compound; case; method; remark; result
monoclinic P21/c ZrO2 co-doped with Sc (6.25%) and Mo (3.12%) on the cation sublattice; stress-free, one quasi-random Zr29Sc2MoO64 cell; r2SCAN; -; "orientationally averaged static dielectric constant, clamped cell 20.7; lowest principal clamped static permittivity ε^S 16.7; intermediate principal static dielectric constant at constant strain 21.6; highest principal static relative permittivity at constant strain 23.7"
rutile-structured TiO2 with Ti-site co-substitution of 2 Al and 2 Ta per 8-f.u. supercell; lowest arrangement found, stress-free, space group Imma, the ideal rutile cell's axes a ≤ b, single domain at 0 K and fixed strain; r2SCAN+rVV10 with PBEsol's Born charges and ε∞; "this method missed its lab check; undoped rutile TiO2 comes out much too soft"; "mean static relative permittivity 64.1; static dielectric constant ε0 in the a direction 51.4; b-axis static k value 51.4; static relative permittivity along the c axis 89.5"
tetragonal (P42/nmc) ZrO2 with Ge on 6.25% of the cation sites, with the dopants filling adjacent cation planes in turn, normal to the polar phase's b axis; stress-free, Zr30Ge2O64 cell; LDA; the same calculation in r2SCAN+rVV10 missed its lab check; "orientationally averaged static dielectric constant, clamped cell 30.7; lowest principal clamped static permittivity ε^S 27.9; intermediate principal static dielectric constant at constant strain 28.0; highest principal static relative permittivity at constant strain 36.3"
o-ZrO2 (Pca2₁, polar); (001) film at +1% biaxial strain; r2SCAN+rVV10; not checked against measurements; "orientationally averaged static dielectric constant, clamped cell 26.1; clamped out-of-plane dielectric constant of the film (static) 27.6; ⟨ε∞⟩ 5.06; static dielectric constant along the long a axis at fixed strain 22.0; static dielectric tensor component ε22 at constant strain 28.9; εcc(0) at fixed strain, c being the polar axis 27.6"
monoclinic (P21/c) Hf0.5Zr0.5O2 with Y on 6.25% of the cation sites and compensating vacancies on 1.56% of the O sites; clamped to the polar phase's (111) plane at +3% biaxial strain, in its own lowest orientation, one quasi-random Hf15Zr15Y2O63 cell; r2SCAN; not checked against measurements; "orientationally averaged static dielectric constant, clamped cell 19.9; static εzz at fixed strain, z along the film normal, the long axis at about 55° and the twofold axis at about 55° to z, and z within the obtuse angle 19.8; ⟨ε∞⟩ 4.72; lowest principal clamped static permittivity ε^S 16.5; intermediate principal static dielectric constant at constant strain 20.6; highest principal static relative permittivity at constant strain 22.4"
Gd,Si-codoped m-HfO2 (P21/c), 6.25% Gd and 3.12% Si per cation site, compensating V_O on 1.56% of O sites; stress-free, one quasi-random Hf29Gd2SiO63 cell; r2SCAN+rVV10; -; "orientationally averaged static dielectric constant, clamped cell 17.4; lowest principal clamped static permittivity ε^S 14.7; intermediate principal static dielectric constant at constant strain 17.6; highest principal static relative permittivity at constant strain 19.9"
tetragonal (P42/nmc) HfO2:Gd with Gd at a cation-site fraction of 12.5% and compensating V_O at an O-site fraction of 3.12%; clamped to the polar phase's (111) plane at -2% biaxial strain, in its own lowest orientation, one quasi-random Hf28Gd4O62 cell; r2SCAN; "the same calculation in r2SCAN+rVV10 missed its lab check; the tetragonal cell is distorted, and is tetragonal only on average"; "orientationally averaged static dielectric constant, clamped cell 30.9; static κ normal to the film at fixed strain, fourfold axis about 55° off the film normal 33.7; lowest principal clamped static permittivity ε^S 26.0; intermediate principal static dielectric constant at constant strain 29.8; highest principal static relative permittivity at constant strain 36.8"
tetragonal (P42/nmc) HfO2:Dy with Dy at a cation-site fraction of 6.25% and compensating V_O at an O-site fraction of 1.56%; stress-free, one quasi-random Hf30Dy2O63 cell; LDA; "the same calculation in r2SCAN+rVV10 missed its lab check; linear only in small fields"; "orientationally averaged static dielectric constant, clamped cell 42.2; lowest principal clamped static permittivity ε^S 21.8; intermediate principal static dielectric constant at constant strain 48.3; highest principal static relative permittivity at constant strain 56.5"
baddeleyite-type (P21/c) HfO2 with Sn substituting 6.25% of the cations and uncompensated vacancies on 3.12% of the O sites; stress-free, one quasi-random Hf30Sn2O62 cell; r2SCAN+rVV10; not checked against measurements; "orientationally averaged static dielectric constant, clamped cell 18.2; ⟨ε∞⟩ 4.78; lowest principal clamped static permittivity ε^S 15.4; intermediate principal static dielectric constant at constant strain 19.0; highest principal static relative permittivity at constant strain 20.3"
monoclinic (P21/c) HfO2 with W on 6.25% of the cation sites and compensating vacancies on 3.12% of the cation sites; stress-free, one quasi-random Hf29W2O64 cell; HSE06; -; "orientationally averaged static dielectric constant, clamped cell 17.8; lowest principal clamped static permittivity ε^S 15.7; intermediate principal static dielectric constant at constant strain 18.5; highest principal static relative permittivity at constant strain 19.3"
TiO2 in the rutile structure with Al on 1 of the Ti sites and F on 1 of the O sites in 8 formula units; lowest arrangement found, (110) film at -2% biaxial strain, space group Cm, the ideal rutile cell's axes a ≤ b, single domain at 0 K and fixed strain; LDA; "the same calculation in r2SCAN+rVV10 missed its lab check; the cell is polar, so this may be a frozen ferroelectric's response; undoped rutile TiO2 comes out much too soft"; "mean static relative permittivity 55.5; out-of-plane static κ 80.7; static dielectric constant ε0 in the a direction 57.9; b-axis static k value 57.9; static relative permittivity along the c axis 50.7"
P21/c HfO2 with 25% of the cations replaced by Ti; stress-free, one quasi-random Hf24Ti8O64 cell; r2SCAN; -; "orientationally averaged static dielectric constant, clamped cell 22.3; lowest principal clamped static permittivity ε^S 16.7; intermediate principal static dielectric constant at constant strain 22.8; highest principal static relative permittivity at constant strain 27.4"
tetragonal (P42/nmc) HfO2 with Al on 6.25% of the cation sites and Ta on 6.25% of the cation sites; clamped to the polar phase's (001) plane at 0% biaxial strain, in its own lowest orientation, one quasi-random Hf28Al2Ta2O64 cell; r2SCAN; "the same calculation in r2SCAN+rVV10 missed its lab check; the tetragonal cell is distorted, and is tetragonal only on average"; "orientationally averaged static dielectric constant, clamped cell 23.0; out-of-plane static permittivity at fixed strain, fourfold axis in plane 27.4; lowest principal clamped static permittivity ε^S 16.3; intermediate principal static dielectric constant at constant strain 25.1; highest principal static relative permittivity at constant strain 27.8"
polar Pca2₁ Hf0.5Zr0.5O2 containing Yb on 18.8% of cation sites together with compensating O-site vacancies on 4.69% of O sites; stress-free, one quasi-random Hf13Zr13Yb6O61 cell; r2SCAN; the polar phase is strongly distorted; "orientationally averaged static dielectric constant, clamped cell 24.5; static dielectric constant along the long a axis at fixed strain 21.3; static dielectric tensor component ε22 at constant strain 24.8; εcc(0) at fixed strain, c being the polar axis 27.5"
monoclinic P21/c ZrO2 with 12.5% of the cation sites substituted by Ta and 3.12% left vacant for charge compensation; stress-free, one quasi-random Zr27Ta4O64 cell; HSE06; -; "orientationally averaged static dielectric constant, clamped cell 20.2; lowest principal clamped static permittivity ε^S 16.8; intermediate principal static dielectric constant at constant strain 20.8; highest principal static relative permittivity at constant strain 22.9"
polar Pca2₁ ZrO2 containing Mg on 3.12% of cation sites together with compensating O-site vacancies on 1.56% of O sites; (111) film at -1% biaxial strain, one quasi-random Zr31MgO63 cell; r2SCAN; not checked against measurements; "orientationally averaged static dielectric constant, clamped cell 25.0; clamped out-of-plane dielectric constant of the film (static) 26.1; ⟨ε∞⟩ 4.96; static dielectric constant along the long a axis at fixed strain 21.1; static dielectric tensor component ε22 at constant strain 26.3; εcc(0) at fixed strain, c being the polar axis 27.7"
polar Pca2₁ Hf0.5Zr0.5O2 containing Mg on 3.12% of cation sites together with compensating O-site vacancies on 1.56% of O sites; (001) film at 0% biaxial strain, one quasi-random Zr16Hf15MgO63 cell; PBEsol; not checked against measurements; "orientationally averaged static dielectric constant, clamped cell 24.1; clamped out-of-plane dielectric constant of the film (static) 25.4; ⟨ε∞⟩ 5.25; static dielectric constant along the long a axis at fixed strain 21.0; static dielectric tensor component ε22 at constant strain 26.0; εcc(0) at fixed strain, c being the polar axis 25.4"
monoclinic (P21/c) HfO2 with Er on 6.25% of the cation sites and compensating vacancies on 1.56% of the O sites; stress-free, one quasi-random Hf30Er2O63 cell; r2SCAN+rVV10; -; "orientationally averaged static dielectric constant, clamped cell 16.9; lowest principal clamped static permittivity ε^S 14.3; intermediate principal static dielectric constant at constant strain 17.5; highest principal static relative permittivity at constant strain 19.0"
monoclinic (P21/c) Hf0.5Zr0.5O2 with Bi on 12.5% of the cation sites and compensating vacancies on 3.12% of the O sites; stress-free, one quasi-random Hf14Zr14Bi4O62 cell; HSE06; -; "orientationally averaged static dielectric constant, clamped cell 20.7; lowest principal clamped static permittivity ε^S 17.4; intermediate principal static dielectric constant at constant strain 20.9; highest principal static relative permittivity at constant strain 23.9"
tetragonal (P42/nmc) HfO2 with Ba on 3.12% of the cation sites and compensating vacancies on 1.56% of the O sites; clamped to the polar phase's (111) plane at -3% biaxial strain, in its own lowest orientation, one quasi-random Hf31BaO63 cell; r2SCAN; "the same calculation in r2SCAN+rVV10 missed its lab check; the tetragonal cell is distorted, and is tetragonal only on average"; "orientationally averaged static dielectric constant, clamped cell 26.7; static κ normal to the film at fixed strain, fourfold axis about 55° off the film normal 30.8; lowest principal clamped static permittivity ε^S 20.0; intermediate principal static dielectric constant at constant strain 28.4; highest principal static relative permittivity at constant strain 31.6"
TiO2 in the rutile structure with Al on 1 of the Ti sites and F on 1 of the O sites in 8 formula units; lowest arrangement found, (101) film clamped to the lattice of SnO2, space group P1, the ideal rutile cell's axes, single domain at 0 K and fixed strain; PBEsol; "the same calculation in r2SCAN+rVV10 missed its lab check; for one orientation of the dopants; the cell is polar, so this may be a frozen ferroelectric's response; undoped rutile TiO2 comes out much too soft"; "mean static relative permittivity 68.6; out-of-plane static κ 88.4; static dielectric constant ε0 in the a direction 50.6; b-axis static k value 50.1; static relative permittivity along the c axis 105"
monoclinic P21/c ZrO2 co-doped with La (6.25%) and Ta (6.25%) on the cation sublattice; clamped to the polar phase's (001) plane at +2% biaxial strain, in its own lowest orientation, one quasi-random Zr28La2Ta2O64 cell; PBEsol; not checked against measurements; "orientationally averaged static dielectric constant, clamped cell 22.2; clamped out-of-plane static permittivity, with the long and twofold axes both in the film plane 25.5; ⟨ε∞⟩ 5.30; lowest principal clamped static permittivity ε^S 18.3; intermediate principal static dielectric constant at constant strain 22.5; highest principal static relative permittivity at constant strain 25.8"
tetragonal (P42/nmc) ZrO2 with Si on 3.12% of the cation sites and uncompensated vacancies on 1.56% of the O sites; stress-free, one quasi-random Zr31SiO63 cell; r2SCAN; the same calculation in r2SCAN+rVV10 missed its lab check; "orientationally averaged static dielectric constant, clamped cell 46.6; lowest principal clamped static permittivity ε^S 20.1; intermediate principal static dielectric constant at constant strain 57.1; highest principal static relative permittivity at constant strain 62.6"
polar Pca2₁ ZrO2 containing Ba on 6.25% of cation sites together with compensating O-site vacancies on 3.12% of O sites; stress-free, one quasi-random Zr30Ba2O62 cell; HSE06; -; "orientationally averaged static dielectric constant, clamped cell 27.2; static dielectric constant along the long a axis at fixed strain 24.3; static dielectric tensor component ε22 at constant strain 26.4; εcc(0) at fixed strain, c being the polar axis 30.8"
ZrO2:La,F (P21/c monoclinic) with 6.25% cation-site La and 3.12% anion-site F; stress-free, one quasi-random Zr30La2O62F2 cell; r2SCAN+rVV10; -; "orientationally averaged static dielectric constant, clamped cell 20.2; lowest principal clamped static permittivity ε^S 16.9; intermediate principal static dielectric constant at constant strain 20.9; highest principal static relative permittivity at constant strain 22.8"
tetragonal (P42/nmc) HfO2 with Zr on 75% of the cation sites, with the dopants filling adjacent cation planes in turn, normal to the polar phase's a axis; stress-free, Zr24Hf8O64 cell; r2SCAN; "the same calculation in r2SCAN+rVV10 missed its lab check; functionals disagree widely"; "orientationally averaged static dielectric constant, clamped cell 73.1; lowest principal clamped static permittivity ε^S 17.7; intermediate principal static dielectric constant at constant strain 99.1; highest principal static relative permittivity at constant strain 102.6"
monoclinic (P21/c) ZrO2 with Sc on 6.25% of the cation sites and V on 6.25% of the cation sites; stress-free, one quasi-random Zr28Sc2V2O64 cell; HSE06; -; "orientationally averaged static dielectric constant, clamped cell 21.1; lowest principal clamped static permittivity ε^S 16.3; intermediate principal static dielectric constant at constant strain 22.1; highest principal static relative permittivity at constant strain 24.9"
TiO2 (anatase, 8 f.u.) with 2 of the Ti sites occupied by Al and 1 of the O sites vacant; lowest arrangement found, (101) film at 0% biaxial strain, space group P-1, the ideal anatase cell's axes, single domain at 0 K and fixed strain; r2SCAN+rVV10 with PBEsol's Born charges and ε∞; "this method missed its lab check; the anatase cell is partly reconstructed; for one orientation of the dopants"; "mean static relative permittivity 18.4; out-of-plane static κ 15.3; static dielectric constant ε0 in the a direction 15.8; b-axis static k value 21.2; static relative permittivity along the c axis 18.2"
Sc/Ta-substituted CaTiO3 in the perovskite structure (1 Ti-site Sc and 1 Ti-site Ta per 8 f.u.); lowest arrangement found, stress-free, space group P1, pseudocubic axes a ≤ b ≤ c, single domain at 0 K and fixed strain; r2SCAN+rVV10 with PBEsol's Born charges and ε∞; "this method missed its lab check; the cell is polar, so this may be a frozen ferroelectric's response; r2SCAN+rVV10 overestimates undoped CaTiO3's permittivity"; "mean static relative permittivity 129; static dielectric constant ε0 in the a direction 138; b-axis static k value 139; static relative permittivity along the c axis 109"
tetragonal (P42/nmc) ZrO2:In with In at a cation-site fraction of 6.25% and compensating V_O at an O-site fraction of 1.56%; clamped to the polar phase's (001) plane at 0% biaxial strain, in its own lowest orientation, one quasi-random Zr30In2O63 cell; r2SCAN; the same calculation in r2SCAN+rVV10 missed its lab check; "orientationally averaged static dielectric constant, clamped cell 56.2; out-of-plane static permittivity at fixed strain, fourfold axis in plane 78.7; lowest principal clamped static permittivity ε^S 18.7; intermediate principal static dielectric constant at constant strain 68.4; highest principal static relative permittivity at constant strain 81.5"
tetragonal (P42/nmc) Hf0.5Zr0.5O2:Mg with Mg at a cation-site fraction of 6.25% and compensating V_O at an O-site fraction of 3.12%; clamped to the polar phase's (001) plane at -2% biaxial strain, in its own lowest orientation, one quasi-random Hf15Zr15Mg2O62 cell; r2SCAN+rVV10; "this method missed its lab check; the tetragonal cell is distorted, and is tetragonal only on average"; "orientationally averaged static dielectric constant, clamped cell 35.0; out-of-plane static dielectric constant at fixed strain, with the fourfold axis along the film normal 20.0; lowest principal clamped static permittivity ε^S 19.9; intermediate principal static dielectric constant at constant strain 35.0; highest principal static relative permittivity at constant strain 50.0"
monoclinic P21/c HfO2 co-doped with La (6.25%) and Ta (6.25%) on the cation sublattice; clamped to the polar phase's (001) plane at 0% biaxial strain, in its own lowest orientation, one quasi-random Hf28La2Ta2O64 cell; LDA; not checked against measurements; "orientationally averaged static dielectric constant, clamped cell 18.7; clamped static out-of-plane κ for the long axis along the film normal and the 2-fold axis in the film plane 15.4; ⟨ε∞⟩ 5.08; lowest principal clamped static permittivity ε^S 15.1; intermediate principal static dielectric constant at constant strain 19.9; highest principal static relative permittivity at constant strain 21.1"